At the WC level, a neutral Cd interstitial (Cd_i) in trigonal Cd3Hg3S5Te (space group P3m1) (36-atom host supercell) shows a calculated E_gap (HOMO-LUMO) of 0.017 eV.
At the r²SCAN level, a neutral vacancy on the Mg sublattice (V_Mg) (14-fold site) in rhombohedral Mg3Pd4Sb (space group R-3m) (32-atom host supercell) shows a density of states within about 0.4 eV of the Fermi energy of 0.331 states/eV per atom.
At the PBEsol+D3(BJ) level, Bi substituting for Te (site 1 of 2) in CdZn5S4Te2 (space group P3m1) (1 in 8) (remark: doubtful: the moment doesn't fit the electron count, so bands are partly filled on this k-mesh) shows a net magnetic moment of the simulation cell (spin only) of 0.678 μ_B and a largest local spin magnetic moment μ_spin of 0.126 μ_B.
According to HSE, a neutral vacancy on the Ni sublattice (V_Ni) (next to 8 Ni and 4 Ta) in tetragonal TaNi6In (space group P4/mmm) (32-atom cell, chemical potentials of the pure elements) (remark: doubtful: it includes the strain energy of another functional's geometry) has a formation energy E_f of 2.14 eV.
According to GW (G0W0@r²SCAN), orthorhombic Mg2Mn2TeSe3 (space group Fmm2) (remark: not the ground state) has a calculated E_gap of 2.48 eV.
According to r²SCAN, TiV2Mn (space group Immm) has a density of states within about 0.2 eV of the Fermi energy of 0.997 states/eV per atom, a ⟨vF⟩ of 2.941 10⁵ m/s, a Voigt–Reuss–Hill shear modulus of 46.72 GPa, an E_Hill of 129.6 GPa, a Voigt-Reuss-Hill Poisson ratio ν_VRH of 0.387 and a longitudinal sound velocity vl (polycrystalline) of 6.269 km s⁻¹.
According to HSE, Ruddlesden–Popper Sr3V2O7 (space group I4/mmm) has a density of states within about 0.4 eV of the Fermi energy of 0.231 states/eV per atom.
At the HSE level, a substitutional Sb impurity at the Ge site (Sb_Ge) (site 4 of 4) in triclinic Si5CGe4 (space group P1) (site fraction 1/12) shows a density of states within about 0.4 eV of the Fermi energy of 0.075 states/eV per atom.
According to r²SCAN, a neutral Ga antisite on the Sc site (Ga_Sc) in hexagonal Sc3PtGa5 (space group P-62m) (27-atom host supercell) has a density of states within about 0.4 eV of the Fermi energy of 0.263 states/eV per atom.
According to PBEsol+D3, monoclinic ordered HgSe0.2Te0.8(010) (space group Cm) (thickness t = 4.6 Å) (remark: doubtful: it includes the strain energy of another functional's geometry) has a surface energy σ of 0.34 J/m2.
According to MS-B86bl, Sb substituting for Te (site 2 of 4) in Hg2ZnSTe2 (space group Cm) (1 in 12) (remark: doubtful: it includes the strain energy of another functional's geometry) has a substitution energy of 0.88 eV.
According to HSE, a substitutional Al impurity at the Sn site (Al_Sn) in cubic La6Sn2NO (space group Fm-3m) (site fraction 1/8) (remark: doubtful) has a substitution energy of 1.14 eV.
According to r²SCAN, monoclinic AgBi2F8(110) (space group C2/m) (thickness t = 3.5 Å) has an electron work function of 6.68 eV.
According to HSE, Ti substituting for In in L12 Pt3In (space group Pm-3m) (1 in 8) (remark: doubtful) has a substitution energy of -2.42 eV.
According to HSE, tetragonal Tl2CdGeS4(001) (space group I-42m) (thickness t = 13.0 Å) has a calculated E_gap of 0.35 eV.
At the r²SCAN level, a substitutional Al impurity at the Ga site (Al_Ga) in hexagonal Zr3GaN2 (space group P63/mmc) (site fraction 1/6) shows a lattice constant a of 3.236 angstrom, a cell parameter along the c axis of 19.50 angstrom, an avg. dopant–NN distance (12 neighbors) of 3.084 angstrom and a volumetric strain based on volume per atom of 0.199 %.
According to M06-SX, Ag6P2TeS7 (space group Pm) has a calculated E_gap of 1.98 eV.
At the GGA-PBEsol level, orthorhombic NdCoGe2 (space group Cmcm) (remark: doubtful: the average over energy may be far from the value at the Fermi level itself, and can even change the other way) shows a density of states within about 0.2 eV of the Fermi energy of 1.727 states/eV per atom.
According to GGA-PBEsol, monoclinic Ru2BiPb3 (space group C2/m) (remark: doubtful: the cell and its end members may not have kept one structure) has a ΔE_mix vs. Pnnm RuBi2 and Pnnm RuPb2 of 43.54 meV atom⁻¹.
At the r²SCAN level, tetragonal SrMgAu5(100) (space group I-4m2) (thickness t = 3.6 Å) (remark: doubtful) shows a density of states within about 0.2 eV of the Fermi energy of 0.361 states/eV per atom.
At the optB86b-vdW level, cubic MgHfAgZn (space group F-43m) (remark: doubtful) shows a density of states within about 0.4 eV of the Fermi energy of 0.386 states/eV per atom.
At the MEAM (force field) level, tetragonal Pt5Al(110) (space group P4/mmm) (thickness t = 3.9 Å) shows a surface energy σ of 2.07 J/m2.
According to r²SCAN, Br substituting for Te (next to 6 Pb) in Pb2SnSTe2 (space group P3m1) (1 in 8) (remark: doubtful) has a net magnetic moment of the simulation cell (spin only) of 0.000 μ_B and a largest local spin magnetic moment μ_spin of 0.000 μ_B.
At the HSE level, tetragonal ordered Ba2As0.5P0.5 (space group P4/mmm) shows a density of states within about 0.2 eV of the Fermi energy of 0.482 states/eV per atom.